[r2SCAN] HgCd2O3 (R-3m): density = 8.68 g/cm³, energy above the convex hull of competing phases = 7 meV per atom, E_coh = 2.83 eV/atom
[HSE06+D3] tetragonal Ga2GeTe (I-42d): net magnetic moment μ = 0.00 μB per atom
[r²SCAN+rVV10] orthorhombic Cs2NaGdH4F2 (Imm2): ΔE_f = -1.45 eV/atom
[r2SCAN] orthorhombic TiNiGe(101) surface (Pnma), nonmagnetic calculation: E_surf = 2.06 J/m²